Computed values

Q: What does r2SCAN+rVV10 give for wurtzite Al0.67Sc0.33N with La on 2.08% of the cation sites (stress-free, one quasi-random Al31Sc16LaN48 cell, uniform polarization reversal through the layered hexagonal structure)?
A: The mean anion–cation relative displacement is 1.060 Å and the average dynamical charge per anion along the switching path is -3.01 e.

Q: What does r2SCAN+rVV10 give for Ge-substituted Pca2₁ ZrO2, 3.12% of cation sites (unstressed, one Zr31GeO64 SQS, uniform polarization inversion, SA-type oxygen displacement across the cation planes, Pbcm structure on the path)?
A: The mean anion–cation relative displacement is 0.741 Å and the average dynamical charge per anion along the switching path is -2.03 e.

Task: estimate the r2SCAN+rVV10 result for samarium-doped ZrO2 in the polar Pca2_1 phase, Sm on 6.25% of cation sites with compensating V_O on 1.56% of O sites (0 GPa, one Zr30Sm2O63 quasirandom supercell, spatially uniform +P to −P switching, tetragonal pathway).
Answer: mean anion–cation relative displacement 0.524 Å and average dynamical charge per anion along the switching path -1.97 e

Task: estimate the r2SCAN+rVV10 result for Ti-substituted Pca2₁ HfO2, 6.25% of cation sites (stress-free boundary conditions, one quasirandom Hf30Ti2O64 simulation cell, whole-cell polarization switching that swaps polar and spacer layers).
Answer: mean anion–cation relative displacement 0.568 Å and average dynamical charge per anion along the switching path -1.95 e

Q: What does r2SCAN+rVV10 give for polar orthorhombic (Pca2_1) HfO2, Al on 12.5% of cation sites, Ce on 6.25% of cation sites, compensating O vacancies on 3.12% of O sites (stress-free boundary conditions, one quasirandom Hf26Al4Ce2O62 simulation cell, whole-cell polarization switching that swaps polar and spacer layers)?
A: The mean anion–cation relative displacement is 0.417 Å and the average dynamical charge per anion along the switching path is -1.94 e.

Task: estimate the r2SCAN+rVV10 result for Sn-substituted Pca2₁ Hf0.5Zr0.5O2, 12.5% of cation sites (unstressed, one Hf14Zr14Sn4O64 SQS, uniform polarization inversion, SA-type oxygen displacement across the cation planes, Pbcm structure on the path).
Answer: mean anion–cation relative displacement 0.725 Å and average dynamical charge per anion along the switching path -2.05 e

Task: estimate the r2SCAN+rVV10 result for Ce-substituted Pca2₁ HfO2, 6.25% of cation sites (-3% biaxially strained (001) film, disorder represented by a single Hf30Ce2O64 SQS, concerted polarization flip via Pbcm as the oxygens pass between cations from one side of their plane to the other).
Answer: mean anion–cation relative displacement 0.701 Å and average dynamical charge per anion along the switching path -1.96 e

Task: estimate the r2SCAN+rVV10 result for Pca2₁ ZrO2 with Ca on 3.12% and Ta on 6.25% of the cation sites (stress-free boundary conditions, one quasirandom Zr29Ta2CaO64 simulation cell, whole-cell polarization switching that swaps polar and spacer layers).
Answer: mean anion–cation relative displacement 0.575 Å and average dynamical charge per anion along the switching path -1.97 e

Q: What does r2SCAN+rVV10 give for the polar Pca2₁ phase of ZrO2 with 12.5 cat.% La and F on 6.25% of anion sites (unstressed, one Zr28La4O60F4 SQS, uniform polarization inversion, SA-type oxygen displacement across the cation planes, Pbcm structure on the path)?
A: The mean anion–cation relative displacement is 0.775 Å and the average dynamical charge per anion along the switching path is -1.90 e.

Task: estimate the r2SCAN+rVV10 result for polar orthorhombic (Pca21) ZrO2 with La on 6.25% of the cation sites, Ce on 3.12% of the cation sites and compensating vacancies on 1.56% of the O sites (stress-free, one quasi-random Zr29La2CeO63 cell, uniform polarization reversal through the tetragonal structure).
Answer: mean anion–cation relative displacement 0.497 Å and average dynamical charge per anion along the switching path -1.97 e

Task: estimate the r2SCAN+rVV10 result for nickel-doped ZrO2 in the polar Pca2_1 phase, Ni on 6.25% of cation sites with compensating V_O on 3.12% of O sites (stress-free boundary conditions, one quasirandom Zr30Ni2O62 simulation cell, whole-cell polarization switching that swaps polar and spacer layers).
Answer: mean anion–cation relative displacement 0.469 Å and average dynamical charge per anion along the switching path -1.99 e

Task: estimate the r2SCAN+rVV10 result for Pca2₁ HfO2 with Gd on 3.12% and Ta on 3.12% of the cation sites (unstressed, one Hf30GdTaO64 SQS, uniform polarization inversion, SA-type oxygen displacement across the cation planes, Pbcm structure on the path).
Answer: mean anion–cation relative displacement 0.690 Å and average dynamical charge per anion along the switching path -2.04 e

Q: What does r2SCAN+rVV10 give for scandium-doped ZrO2 in the polar Pca2_1 phase, Sc on 6.25% of cation sites with compensating V_O on 1.56% of O sites (-2% biaxially strained (001) film, disorder represented by a single Zr30Sc2O63 SQS, concerted polarization flip via Pbcm as the oxygens pass between cations from one side of their plane to the other)?
A: The mean anion–cation relative displacement is 0.698 Å and the average dynamical charge per anion along the switching path is -1.95 e.

Task: estimate the r2SCAN+rVV10 result for polar orthorhombic (Pca21) HfO2 with Sr on 3.12% of the cation sites and compensating vacancies on 1.56% of the O sites ((001) film at -3% biaxial strain, one quasi-random Hf31SrO63 cell, uniform polarization reversal through the tetragonal structure).
Answer: mean anion–cation relative displacement 0.561 Å and average dynamical charge per anion along the switching path -2.06 e

Q: What does r2SCAN+rVV10 give for Pca2₁ HfO2 with Gd on 6.25% and Nb on 6.25% of the cation sites (unstressed, one Hf28Gd2Nb2O64 SQS, uniform polarization inversion, SA-type oxygen displacement across the cation planes, Pbcm structure on the path)?
A: The mean anion–cation relative displacement is 0.692 Å and the average dynamical charge per anion along the switching path is -2.03 e.

Task: estimate the r2SCAN+rVV10 result for nickel-doped HfO2 in the polar Pca2_1 phase, Ni on 3.12% of cation sites with compensating V_O on 1.56% of O sites (unstressed, one Hf31NiO63 SQS, uniform polarization inversion, SA-type oxygen displacement across the cation planes, Pbcm structure on the path).
Answer: mean anion–cation relative displacement 0.704 Å and average dynamical charge per anion along the switching path -2.02 e